Simulation summary

WSi8 (I4/mmm) by MACE-MPA-0 (machine-learned potential) → single-crystal elastic constant C11 115.3 GPa, single-crystal elastic constant C12 139.0 GPa, single-crystal elastic constant C13 130.5 GPa, single-crystal elastic constant C33 235.8 GPa, single-crystal elastic constant C44 37.91 GPa
GeRe3 (I4/mmm) by PBEsol (remark: doubtful: the cell is unstable against strain in DFT) → single-crystal elastic constant C11 299.8 GPa, single-crystal elastic constant C12 366.9 GPa, single-crystal elastic constant C13 284.9 GPa, single-crystal elastic constant C33 367.7 GPa, single-crystal elastic constant C44 78.24 GPa
B2 CuPd by EAM (force field) → single-crystal elastic constant C11 126.6 GPa, single-crystal elastic constant C12 146.1 GPa, single-crystal elastic constant C44 80.21 GPa
BaRhSnSr (R3m) by PET-OMat-S (machine-learned potential) → single-crystal elastic constant C11 39.01 GPa, single-crystal elastic constant C12 29.83 GPa, single-crystal elastic constant C13 -1.29 GPa, single-crystal elastic constant C33 -2.27 GPa, single-crystal elastic constant C44 -1.33 GPa
Co6NiSi2Sn2 (P3m1) by SevenNet-l3i5 (machine-learned potential) → single-crystal elastic constant C11 214.1 GPa, single-crystal elastic constant C12 202.6 GPa, single-crystal elastic constant C13 125.9 GPa, single-crystal elastic constant C33 259.5 GPa, single-crystal elastic constant C44 33.18 GPa
CMoSc (P3m1) by PET-OMat-S (machine-learned potential) → single-crystal elastic constant C11 254.3 GPa, single-crystal elastic constant C12 82.55 GPa, single-crystal elastic constant C13 54.93 GPa, single-crystal elastic constant C33 217.1 GPa, single-crystal elastic constant C44 -26.23 GPa
Ge2HfMo2Ta (P4mm) by HSE06 (remark: doubtful: the cell is unstable against strain in DFT) → single-crystal elastic constant C11 202.1 GPa, single-crystal elastic constant C12 258.8 GPa, single-crystal elastic constant C13 132.2 GPa, single-crystal elastic constant C33 392.4 GPa, single-crystal elastic constant C44 78.18 GPa
CrNaTe2 (R-3m), using the AgCrTe2 cell parameters by PET-OMat-S (machine-learned potential) → single-crystal elastic constant C11 64.54 GPa, single-crystal elastic constant C12 24.32 GPa, single-crystal elastic constant C33 147.5 GPa, single-crystal elastic constant C44 -20.75 GPa
Mn2Ni2PdPt (P4/mmm) by HSE06 (remark: doubtful: the result may have an error that comes from the set-up or the analysis) → single-crystal elastic constant C11 101.9 GPa, single-crystal elastic constant C12 -42.98 GPa, single-crystal elastic constant C13 144.3 GPa, single-crystal elastic constant C33 139.2 GPa
MgLa2SiSe6 (R-3) by PBEsol → single-crystal elastic constant C11 95.68 GPa, single-crystal elastic constant C13 32.46 GPa, single-crystal elastic constant C33 70.06 GPa, single-crystal elastic constant C44 4.29 GPa, reciprocal of the direction-averaged inverse hole effective mass 0.445 mₑ
rock-salt InAs (Fm-3m) by HSEsol (remark: doubtful) → single-crystal elastic constant C11 163.9 GPa
Ge4La4SiSn (P4/m) by PET-OMat-S (machine-learned potential) → single-crystal elastic constant C11 45.43 GPa, single-crystal elastic constant C12 65.55 GPa, single-crystal elastic constant C13 50.99 GPa, single-crystal elastic constant C33 110.8 GPa, single-crystal elastic constant C44 38.63 GPa
Ni3Si2Ti (P-6m2) by MACE-MPA-0 (machine-learned potential) → single-crystal elastic constant C11 0.08 GPa, single-crystal elastic constant C12 456.8 GPa, single-crystal elastic constant C13 52.39 GPa, single-crystal elastic constant C33 335.2 GPa, single-crystal elastic constant C44 -6.86 GPa
Ge2MoZr2 (P4/mbm) by r2SCAN (remark: doubtful) → single-crystal elastic constant C11 203.7 GPa, single-crystal elastic constant C12 205.1 GPa
CClP (I4mm) by MACE-MPA-0+D3(BJ) (machine-learned potential) → single-crystal elastic constant C11 2.75 GPa, single-crystal elastic constant C12 8.16 GPa, single-crystal elastic constant C13 2.35 GPa, single-crystal elastic constant C33 27.27 GPa, single-crystal elastic constant C44 -2.58 GPa
CuMo2Ti3 (P4/mmm) by PET-OMat-S (machine-learned potential) → single-crystal elastic constant C11 200.3 GPa, single-crystal elastic constant C12 132.3 GPa, single-crystal elastic constant C13 103.8 GPa, single-crystal elastic constant C33 209.8 GPa, single-crystal elastic constant C44 -0.13 GPa
Pd6STe5 (R32) by PBEsol (remark: doubtful: the cell is unstable against strain in DFT) → single-crystal elastic constant C11 121.0 GPa, single-crystal elastic constant C12 146.8 GPa, single-crystal elastic constant C13 90.35 GPa, single-crystal elastic constant C33 177.5 GPa, single-crystal elastic constant C44 14.43 GPa
CsLiWO4 (I-4) by PET-OMat-S (machine-learned potential) (remark: doubtful: the cell is unstable against strain in DFT) → single-crystal elastic constant C11 31.47 GPa, single-crystal elastic constant C12 13.26 GPa, single-crystal elastic constant C13 16.73 GPa, single-crystal elastic constant C33 28.30 GPa, single-crystal elastic constant C44 -12.54 GPa
CsCl3 (R-3m) by PET-OMat-S (machine-learned potential) → single-crystal elastic constant C11 9.81 GPa, single-crystal elastic constant C12 6.80 GPa, single-crystal elastic constant C13 4.79 GPa, single-crystal elastic constant C33 13.09 GPa, single-crystal elastic constant C44 0.22 GPa
BaCoH6Li (F-43m) by PBEsol (remark: doubtful: the cell is unstable against strain in DFT) → single-crystal elastic constant C11 69.71 GPa, single-crystal elastic constant C12 23.39 GPa, single-crystal elastic constant C44 -154.1 GPa
Ga2Li2Y (I4/mmm) by PET-OMat-S (machine-learned potential) → single-crystal elastic constant C11 103.4 GPa, single-crystal elastic constant C12 -1.16 GPa, single-crystal elastic constant C13 37.79 GPa, single-crystal elastic constant C33 77.28 GPa, single-crystal elastic constant C44 -15.12 GPa
GeZn8 (I4/mmm) by PET-MAD-S 1.6 (machine-learned potential) (remark: doubtful: the cell is unstable against strain in DFT) → single-crystal elastic constant C11 86.06 GPa, single-crystal elastic constant C12 88.71 GPa, single-crystal elastic constant C13 42.22 GPa, single-crystal elastic constant C33 126.9 GPa, single-crystal elastic constant C44 -0.83 GPa
Co2MnOs4Pd (I4/mmm) by MACE-MPA-0 (machine-learned potential) → single-crystal elastic constant C11 169.9 GPa, single-crystal elastic constant C12 361.5 GPa, single-crystal elastic constant C13 249.9 GPa, single-crystal elastic constant C33 362.2 GPa, single-crystal elastic constant C44 176.7 GPa
HfPt3Zn2 (P4/mmm) by PET-MAD-S 1.6 (machine-learned potential) (remark: doubtful: it relaxed to a cell whose proportions differ from the given one's by over 8%) → single-crystal elastic constant C11 134.4 GPa, single-crystal elastic constant C12 171.5 GPa, single-crystal elastic constant C13 157.8 GPa, single-crystal elastic constant C33 190.9 GPa, single-crystal elastic constant C44 77.65 GPa